Computed values

## YInSe3 (space group P3m1)
r2SCAN+rVV10 shifted to the HSE06 gap results
refractive index at long wavelengths: 2.62
electronic permittivity: 6.87
refractive index at 589 nm: 2.87
birefringence at long wavelengths: 0.098
birefringence at 589 nm: 0.156
onset of direct absorption at 1 per μm: 1.61 eV

## BaRhGe (space group P21/c)
r²SCAN results
interband ε2 (3 eV): 10
interband ε2 (5 eV): 5.2